Formula & Space group & Functional & Δn & Index of refraction \\
\hline
Ba$_{3}$Sr$_{4}$O$_{7}$ & #166 & HSE06, of the electrons alone, at long wavelengths & 0.003 & 1.879 \\